Simulation summary

Formula	Symmetry	Case	Method	Remark	Surface energy σ [J/m2]
SnPb$_{4}$Se$_{5}$(110)	#12	t$_{film}$ = 8.1 Å	DFT-LDA	doubtful: it includes the strain energy of another functional's geometry	0.5